Calculated properties

Al3CoPt2 (#123), +1.5% [110] uniaxial strain, lateral dimensions fixed
functional: PBEsol
wavenumber of the lowest-lying optical phonon at the Brillouin zone centre (negative if imaginary): 47.35 cm-1

GaIn2Na3O6 (#162), [0001] axis strained uniaxially by +1%
functional: r2SCAN
wavenumber of the lowest-lying optical phonon at the Brillouin zone centre (negative if imaginary): 82.93 cm-1
⟨ε_∞⟩: 3.472
zero-frequency electronic refractive index (directional average): 1.863
refractive index difference n_e − n_o: -0.194